Compound  Symmetry  System  Functional  Result
Lu₄Se₃S  No. 221  -  PBE  formation energy from the elements -1.6 eV/atom
rutile-type WO₂  -  -0.8% biaxial strain in the (001) plane  PBEsol  perpendicular strain ε⊥ along the (001) normal 0.548 %